Simulation summary

TASK gives a-La₂O₃/a-SiO₂ interface with a nearby oxygen vacancy (distance to interface 2 = 4.0 Å, in a-La₂O₃, La coordination number 4) (remark: one site in one model; shallow levels aren't counted; the defect moves or rebonds away from this site; a lower structure may be missing) a stable charge state at the a-La₂O₃ VBM of 2 e and a stable charge q with the Fermi energy at the amorphous La₂O₃ conduction-band edge of -2 e.
HSE06 gives interstitial H near the interface of amorphous La2O3 on amorphous HfO2 (5.3 Å into the amorphous La2O3 from interface 2, bonded to 1 La + 1 O at charge +1, bonded to 3 La at charge -1) (remark: one site in one model; shallow levels aren't counted; includes a wider rearrangement of the stack) a stable charge state at the a-La₂O₃ VBM of 1 e and a stable charge q with the Fermi energy at the amorphous La₂O₃ conduction-band edge of -1 e.